DFT results

At the DFT (r2SCAN) level, delta-ZrH$_{2}$ shows a Zr 4d PDOS at E$_{F}$ (states/eV/Zr atom) of 1.52 and a H 1s PDOS at E$_{F}$ (states/eV/H atom) of 0.001.

According to DFT (r2SCAN), HfNbFe$_{2}$ (P4/mmm) has a Hf 5d PDOS at E$_{F}$ (states/eV/Hf atom) of 0.47, a Nb 4d PDOS at E$_{F}$ (states/eV/Nb atom) of 0.80 and a Fe 3d PDOS at E$_{F}$ (states/eV/Fe atom) of 0.53.

According to DFT (r2SCAN), LaPdCuGe$_{2}$ (I$\bar{4}$m2) has a La 5d PDOS at E$_{F}$ (states/eV/La atom) of 0.53, a La 4f PDOS at E$_{F}$ (states/eV/La atom) of 0.082, a Pd 4d PDOS at E$_{F}$ (states/eV/Pd atom) of 0.23, a Cu 3d PDOS at E$_{F}$ (states/eV/Cu atom) of 0.12, a Ge 4s PDOS at E$_{F}$ (states/eV/Ge atom) of 0.040 and a Ge 4p PDOS at E$_{F}$ (states/eV/Ge atom) of 0.31.

According to DFT (r2SCAN), Mg$_{3}$Au$_{4}$Al$_{2}$ (C2/m) has an Au 5d PDOS at E$_{F}$ (states/eV/Au atom) of 0.058 and an Al 3p PDOS at E$_{F}$ (states/eV/Al atom) of 0.41.